First-principles data

According to r2SCAN, As substituting for Si at the Σ13 (510)[001] symmetric tilt grain boundary in diamond-cubic Si (substituting for Si 1.7 Å from the boundary plane, charge +1, one solute atom per 1.51 nm²) (remark: not checked against measurements; no finite-size charge correction) has a segregation energy from a substitutional site in bulk Si (negative if bound) of -0.07 eV.